Simulation summary

1. LiLu$_{2}$NbO$_{6}$ [P2$_{1}$/c]: HSE06 computed electronic band gap 5.16 eV